Simulation summary

| Crystal | Symmetry | Case | Functional | CBM effective mass [m₀] |
|---|---|---|---|---|
| zinc tin oxide ZnSnO3 | R32 | pressurized to 5 GPa | r2SCAN | 0.23 |